DFT results

Formula & System & Functional & Remark & Result \\
\hline
N on O's site in amorphous In-Zn oxide (In:Zn = 1:1) & at an O site originally bonded to Zn at 1.96 Å, In at 2.02 Å, In at 2.14 Å & HISS & a learned potential made the glass; not checked against measurements, and a related check on crystals missed; a single hole may be bound too weakly; one site in one model & effective U parameter (correlation energy) 0.71 eV \\
surface obtained by adsorbing 5.0 HF per nm² on bare a-HfO$_2$ & removal of one surface atom as HfF4(g), 1.20 nm^2 surface supercell & HSE06//r2SCAN+rVV10 & not checked against measurements; a rebuilt layer, which a real surface needn't reach; an upper bound; one patch of a glass that a learned potential made & E$_{removal}$ (easiest site found, any ligands from the surface) 4.52 eV \\
amorphous In-Ga-Zn oxide (In:Ga:Zn = 1:3:2) & O atom (bonded to 2 In and 1 Ga; 2.97 Å from the defect) at interstitial H (charge +1; as a hydroxyl; nearest metals Ga at 2.4 Å, Ga at 2.5 Å, Ga at 2.5 Å, Ga at 2.7 Å and In at 3.2 Å) & r²SCAN & such values missed their lab check; a learned potential made the glass & ¹⁷O C_Q 5.03 MHz; η (EFG) 0.47 \\
XeF$_2$/a-InGaZnO$_4$ with 6.9 surface OH groups per nm² & molecular adsorbate, areal density 0.86 nm⁻² & r2SCAN+rVV10 & one small patch, and a learned potential made the glass; the surface is metastable, as it has a lower form; at best metastable, as a reacted form is lower in r2SCAN+rVV10 & E$_{def}$,surf 0.16 eV; distortion energy of the adsorbate, E$_{dist}$,ads 0.01 eV; interaction energy (E$_{int}$) of the distorted fragments, adsorbate and surface -0.91 eV; E$_c$^nl contribution to E$_{ads}$ -0.25 eV; ZPE change on adsorption 0.01 eV; maximum harmonic frequency of the adsorbate 511 cm^-1 \\